BaMgAsH (P4/nmm) by LDA → elastic constant C13 31.47 GPa, elastic constant C33 39.94 GPa, elastic constant C44 33.97 GPa, Poisson's ratio (Hill average) 0.232, longitudinal speed of sound in a polycrystal 4.114 km/s, transverse speed of sound in a polycrystal 2.429 km/s
ZrRhAg2 (I4/mmm) by PBEsol → elastic constant C13 111.8 GPa, elastic constant C33 217.4 GPa, elastic constant C44 78.37 GPa, Poisson's ratio (Hill average) 0.338, longitudinal speed of sound in a polycrystal 4.835 km/s, transverse speed of sound in a polycrystal 2.390 km/s
LiRhSe2 (P-3m1) by N12 → elastic constant C13 37.93 GPa, elastic constant C33 66.67 GPa, elastic constant C44 32.92 GPa, Poisson's ratio (Hill average) 0.261, longitudinal speed of sound in a polycrystal 4.145 km/s, transverse speed of sound in a polycrystal 2.358 km/s
YGe2TaO8 (I-4m2) by r2SCAN → elastic constant C13 135.4 GPa, elastic constant C33 462.9 GPa, elastic constant C44 83.35 GPa, median energy of the optical transitions 8.993 eV, Poisson's ratio (Hill average) 0.312